First-principles data

* aqueous cleavage of the Si-O bond of SiF3-OAs(OH)2 (a cluster model of arsenic-doped oxide) by water, 3 further explicit waters, in pure water, associative path: LC-ωPBE-D3(BJ)/SMD//B3LYP-D4 (remark: this method missed its lab check) Gibbs free energy of the product complex relative to the separated reactants at 25 °C 4.2 kJ/mol
* Si–O bond cleavage in Si(OH)₃-OGa(OH)₂(H₂O) (gallium silicate cluster model) by HF in aqueous solution, 3 further explicit waters, etchant at 1 mol/L, associative path: LC-ωPBE-D3(BJ)/SMD//B3LYP-D4 (remark: this method missed its lab check; includes the metal's uptake of water; the metal may hold too few waters; forms with a further bridge, which can be much lower, were left out) Gibbs free energy of the product complex relative to the separated reactants at 25 °C -7.6 kJ/mol
* the aqueous cleavage of the Si-Si bond of SiF-Si across the dimer of a nine-atom cage cut from Si(100) and capped with H (a cluster model of silicon) by OH⁻, 3 further explicit waters, etchant at 1 mol/L, associative path: ωB97M-V/SMD//B3LYP-D4 (remark: this method missed its lab check) Gibbs free energy of the product complex relative to the separated reactants at 25 °C -111.0 kJ/mol
* the aqueous cleavage of the Si-N bond of SiF3-NHSiH3 (a cluster model of silicon nitride) by water (helped by F⁻), 3 further explicit waters, etchant at 1 mol/L, associative path: DLPNO-CCSD(T)/CBS//B3LYP-D4 plus ωB97M-V/SMD solvation (remark: this method missed its lab check) Gibbs free energy of the product complex relative to the separated reactants at 25 °C -25.1 kJ/mol
* aqueous cleavage of the Si-C bond of Si(OH)3-C≡CH (a cluster model of a low-k film, as made or after a plasma) by F⁻, 3 further explicit waters, etchant at 1 mol/L, associative path: LC-ωPBE-D3(BJ)/SMD//B3LYP-D4 (remark: this method missed its lab check) Gibbs free energy of the product complex relative to the separated reactants at 25 °C -22.4 kJ/mol
* aqueous-phase reaction of F⁻ with Si(GeH₃)(OH)₂-H (SiGe cluster model) that breaks the Si-H bond, 3 further explicit waters, etchant at 1 mol/L, associative path: PBE0-D3(BJ)/SMD//B3LYP-D4 (remark: this method missed its lab check) Gibbs free energy of the product complex relative to the separated reactants at 25 °C -57.5 kJ/mol
* breaking of the silicon-silicon bond in SiH₂(SiH₃)-SiH₃ (a molecular model of silicon) by the HF₂⁻ ion in water, 3 further explicit waters, etchant at 1 mol/L, associative path: DLPNO-CCSD(T)/CBS//B3LYP-D4 plus ωB97M-V/SMD solvation (remark: this method missed its lab check) Gibbs free energy of the product complex relative to the separated reactants at 25 °C -54.6 kJ/mol
* the aqueous cleavage of the Si-O bond of SiF3-OSi(OH)2F (a cluster model of SiO2) by HF with H3O⁺, 3 further explicit waters, etchant at 1 mol/L, its parts already together, associative path: r²SCAN-D4/SMD//B3LYP-D4 (remark: this method missed its lab check) Gibbs free energy of the product complex relative to the separated reactants at 25 °C 29.6 kJ/mol
* Si–Ge bond cleavage in SiH₂F-GeH₃ (a cluster model of SiGe) by HF₂⁻ in aqueous solution, 3 further explicit waters, etchant at 1 mol/L, associative path: ωB97M-V/C-PCM//B3LYP-D4 (remark: this method missed its lab check) Gibbs free energy of the product complex relative to the separated reactants at 25 °C -103.1 kJ/mol
* aqueous-phase rupture of the Al–N linkage in Al(OH)₂(H₂O)-NHAl(OH)₂(H₂O), a cluster mimicking AlN, by HF₂⁻ in the presence of NH₄⁺, 3 further explicit waters, etchant at 1 mol/L, its parts already together, a path on which the metal first binds the new group: r²SCAN-D4/SMD//B3LYP-D4 (remark: this method missed its lab check; includes the metal's uptake of water; the metal may hold too few waters; forms with a further bridge, which can be much lower, were left out) Gibbs free energy of the product complex relative to the separated reactants at 25 °C -106.3 kJ/mol
* aqueous cleavage of the In-O bond of In(OH)2(H2O)-OGa(OH)2(H2O) (a cluster model of an oxide of In, Ga, Zn or Sn, such as IGZO or ITO) by H3PO4, 3 further explicit waters, etchant at 1 mol/L, a path on which the metal first binds the new group: ωB97M-V/SMD//B3LYP-D4 (remark: this method missed its lab check; includes the metal's uptake of water; the metal may hold too few waters; forms with a further bridge, which can be much lower, were left out) Gibbs free energy of the product complex relative to the separated reactants at 25 °C -53.7 kJ/mol
* Si–Ge scission by OH⁻(aq) in SiGe underneath its native oxide (cluster model: Si(OSiH₃)₃-GeH₃), 3 further explicit waters, etchant at 1 mol/L, associative path: r²SCAN-D4/SMD//B3LYP-D4 (remark: this method missed its lab check) Gibbs free energy of the product complex relative to the separated reactants at 25 °C -113.2 kJ/mol
* EDA-assisted Si–Si hydrolysis step in aqueous silicon etching (cluster model SiH(SiH₃)₂-SiH₃), 3 further explicit waters, etchant at 1 mol/L, associative path: PBE0-D3(BJ)/SMD//B3LYP-D4 (remark: this method missed its lab check) Gibbs free energy of the product complex relative to the separated reactants at 25 °C -17.8 kJ/mol
* the aqueous cleavage of the Ge-O bond of GeCl(OH)2-OGeH3 (a cluster model of GeO2) by acid hydrolysis with H3O⁺, 3 further explicit waters, etchant at 1 mol/L, associative path: ωB97M-V/SMD//B3LYP-D4 (remark: this method missed its lab check) Gibbs free energy of the product complex relative to the separated reactants at 25 °C 32.7 kJ/mol
* Ge-N bond breaking by aqueous HF etchant on surface-oxidized Ge nitride (surface cluster model Ge(OH)₃-NHGe(OH)₃), 3 further explicit waters, etchant at 1 mol/L, associative path: LC-ωPBE-D3(BJ)/SMD//B3LYP-D4 (remark: this method missed its lab check) Gibbs free energy of the product complex relative to the separated reactants at 25 °C -2.9 kJ/mol
* H₃PO₄-assisted hydrolysis of the Si–N bond in the silicon nitride cluster model Si(NHSiH₃)₂(NH₂)-NHSiH₃ in aqueous solution, 3 further explicit waters, etchant at 1 mol/L, associative path: r²SCAN-D4/SMD//B3LYP-D4 (remark: this method missed its lab check) Gibbs free energy of the product complex relative to the separated reactants at 25 °C -44.3 kJ/mol
* H₃O⁺-assisted cleavage of the Si–O bond by HF in water for the Si(OSiH₃)F₂-OSiH₃ cluster model of SiO₂, 3 further explicit waters, etchant at 1 mol/L, its parts already together, associative path: ωB97M-V/SMD//B3LYP-D4 (remark: this method missed its lab check) Gibbs free energy of the product complex relative to the separated reactants at 25 °C 32.4 kJ/mol
* Y–O bond cleavage in Y(OH)F(H₂O)-OY(OH)₂(H₂O) (a cluster model of Y₂O₃) by H₃PO₄ in aqueous solution, 3 further explicit waters, etchant at 1 mol/L, a path on which the metal first binds the new group: r²SCAN-D4/SMD//B3LYP-D4 (remark: this method missed its lab check; includes the metal's uptake of water; the metal may hold too few waters; forms with a further bridge, which can be much lower, were left out) Gibbs free energy of the product complex relative to the separated reactants at 25 °C -146.4 kJ/mol
* aqueous cleavage of the Si-Si bond of SiH2-SiH2 in the ring SiH2(SiH2)3 (a cluster model of amorphous silicon) by HF, 3 further explicit waters, etchant at 1 mol/L, associative path: ωB97M-V/SMD//B3LYP-D4 (remark: this method missed its lab check) Gibbs free energy of the product complex relative to the separated reactants at 25 °C -100.2 kJ/mol
* Zr–N bond cleavage in ZrF₃-NHZr(OH)₃ (a cluster model of an oxidized zirconium nitride surface) by HF₂⁻ in aqueous solution, 3 further explicit waters, etchant at 1 mol/L, a path on which the metal first binds the new group: r²SCAN-D4/SMD//B3LYP-D4 (remark: this method missed its lab check; includes the metal's uptake of water; the metal may hold too few waters; forms with a further bridge, which can be much lower, were left out) Gibbs free energy of the product complex relative to the separated reactants at 25 °C -301.8 kJ/mol
* the aqueous cleavage of the Ge-N bond of Ge(OH)3-NHGe(OH)3 (a cluster model of the oxidised surface of a nitride of Ge) by water, 3 further explicit waters, in pure water, associative path: r²SCAN-D4/SMD//B3LYP-D4 (remark: this method missed its lab check) Gibbs free energy of the product complex relative to the separated reactants at 25 °C -21.8 kJ/mol
* reaction of Si(NHSiH₃)₂F-NHSiH₃ (SiN cluster model) with liquid water to break the Si-N bond, 3 further explicit waters, in pure water, associative path: r²SCAN-D4/SMD//B3LYP-D4 (remark: this method missed its lab check) Gibbs free energy of the product complex relative to the separated reactants at 25 °C -31.5 kJ/mol
* silicon nitride Si-N scission by OH⁻ with N(CH₃)₄⁺ (aqueous, cluster model Si(NHSiH₃)₃-NH₂), 3 further explicit waters, etchant at 1 mol/L, its parts already together, associative path: PBE0-D3(BJ)/SMD//B3LYP-D4 (remark: this method missed its lab check) Gibbs free energy of the product complex relative to the separated reactants at 25 °C -57.6 kJ/mol
* acid hydrolysis of the B-O bond in B(OH)F-OSi(OH)₃ (a borosilicate glass cluster model) with H₃O⁺ in aqueous solution, 3 further explicit waters, etchant at 1 mol/L, associative path: LC-ωPBE-D3(BJ)/SMD//B3LYP-D4 (remark: this method missed its lab check; probably too high, as the hydronium must stay beside the bond) Gibbs free energy of the product complex relative to the separated reactants at 25 °C 38.7 kJ/mol